DFT results

[r2SCAN meta-GGA] an extra W atom in fluorosilicate glass (SiOF) with 7% F, charge +3, mean over cells' lowest sites (remark: this method missed its lab check; the glass is a bond-switching model): shortest W–X distance (X = any atom) = 2.10 Å
[r2SCAN meta-GGA] added tungsten atom in amorphous SiOₓ at x = 1.5, defect charge 0, energetically preferred site of each cell, arithmetic mean over cells (remark: this method missed its lab check; the glass is a bond-switching model): shortest W–X distance (X = any atom) = 2.08 Å